Computed values

PBEsol + transition-state theory with r2SCAN vibrations predicts that vanadium disilicide (P6_222) (0.2 at.% excess V) (remark: the same calculation in r2SCAN missed its lab check on diffusion in compounds; leaves out a mechanism that could be faster; a lower path may exist) has an activation energy for net-transport (non-tracer) diffusion of V in the basal plane at 300 °C of 5.52 eV, a common logarithm of the basal-plane net-transport diffusivity (not the tracer value) of vanadium in cm²/s at 100 °C of -75.5, a common logarithm of the basal-plane net-transport diffusivity (not the tracer value) of vanadium in cm²/s at 300 °C of -49.5 and a common logarithm of the basal-plane net-transport diffusivity (not the tracer value) of vanadium in cm²/s at 400 °C of -42.3.